DFT results

gaseous Hf(C5H4tBu)2Cl2, from the crystal with space group P21, 2 formula units per primitive cell, hypothetical packing copied from the Ti analogue | rev-vdW-DF2 | total dipole moment μ_tot: 4.22 D | average hafnium–chlorine bond length: 2.402 Å | average hafnium–carbon bond length: 2.520 Å
reaction 3 [AlH(CH3)2]2(g) + 1/2 [ScBr3]2(g) → Al3Sc(s) + 3 Al(CH3)2Br(g) + 6 CH4(g) | r2SCAN+rVV10//rev-vdW-DF2 (remark: this method missed its lab check, putting depositions too far uphill) | ΔE_elec of reaction: -2.15 eV | ΔrG at 200 °C, pi = 1 bar for every gas: -4.93 eV | ΔrG at 300 °C, pi = 1 bar for every gas: -5.56 eV | ΔrG at 400 °C, pi = 1 bar for every gas: -6.17 eV
gaseous Ni(SiH3)(acac), acac: acetylacetonate | r2SCAN-D4//ωB97X-D3(BJ) (remark: the singlet is spin-contaminated, so the true gap may be twice this) | singlet energy relative to the triplet: 31.2 kJ/mol
TiN(111) covered by 2/3 ML O + 1/3 ML OH, both on the N sites that continue the bulk lattice, surface Ti atom (bonded to 2 O and 3 N, and to N of the adsorbate; 1.0 Å below the adsorbate-free surface's top heavy atom; one of 2 alike) beside adsorbed atomic N, at a coverage of 1.08/nm² | r2SCAN+rVV10 (remark: an idealized termination; a bond of the surface opens) | minimum bond distance r_min(Ti–O): 1.95 Å | max. Ti-O bond distance: 2.01 Å | minimum bond distance r_min(Ti–N): 2.09 Å | max. Ti-N bond distance: 2.25 Å | r(Ti_surf–N_ads): 1.94 Å
gas-phase electron-impact dissociative ionization e + TiOI → TiI⁺ + O + 2e | ωB97M-V//ωB97X-D3(BJ) (remark: not checked against measurements) | thermodynamic threshold energy at 0 K: 13.78 eV
Si-O scission by HOAc (aqueous, SiO₂ modeled as the cluster Si(OH)F₂-OSiH₃), plus 3 explicit H2O, etchant conc. 1 M, proceeding associatively | ωB97M-V/SMD//B3LYP-D4 (remark: this method missed its lab check) | Gibbs energy change ΔG for forming the prereaction complex from the separated reactants at 25 °C: 13.4 kJ/mol | Gibbs energy of the addition intermediate at 25 °C measured from the isolated reactants: 41.4 kJ/mol | free energy at 25 °C of the transition state TS2 for Si–O cleavage with 2-fold H transfer relative to the reactants at infinite separation: 72.8 kJ/mol | relative free energy of the product complex (PC) at 25 °C, with the sum of the isolated reactants set to zero: 55.6 kJ/mol
amorphous Ta₂O₅ surface bearing 4.7 OH groups per nm², reaction [C2H3O2]H* + Ru(EtCp)2 → [C2H3O2]Ru(EtCp)* + EtCpH (Ru(EtCp)2 = bis(ethylcyclopentadienyl)ruthenium) at a full inhibitor layer of acetic acid (bound by AcOH + OH* → C2H3O2* + H2O; 3.9 per nm²), less one molecule per cell,, 1.27 nm² surface unit cell, gas-phase pressure of 10 Pa | transition-state theory on rev-vdW-DF2//r2SCAN+rVV10 (remark: not checked against measurements; from a constrained structure, not a true saddle; one patch of a glass that a learned potential made; the slab has a lower form; with estimated vibrations) | log10 of the surface reaction rate constant relative to the adsorbed state, k in s⁻¹, T = 250 °C: -8.9
dissociation step CH₂NH(a) → CH₂(a) + NH(a) on the Si-terminated (101̄1) slab of hexagonal MoSi₂ | harmonic transition-state theory on rev-vdW-DF2 (remark: this method missed its lab check on barriers) | decadic logarithm of the forward rate coefficient in s⁻¹ at 200 °C: -0.3 | decadic logarithm of the forward rate coefficient in s⁻¹ at 300 °C: 2.2 | decadic logarithm of the forward rate coefficient in s⁻¹ at 400 °C: 4.0 | lg(k_rev/s⁻¹) at 300 °C, site-normalised, unit coverages: -3.4 | log10 of the reaction probability per gas-surface collision at 300 °C: 0.0